First-principles data

GGA-PBEsol gives cubic AuCu7 (space group Fm-3m, #225) (remark: without LO-TO splitting) a highest Γ-point phonon frequency of 261 cm-1.